Calculated properties

[r2SCAN] orthorhombic Tc2FeGe3 [Cmmm]: net spin moment = 0.0 μ_B/atom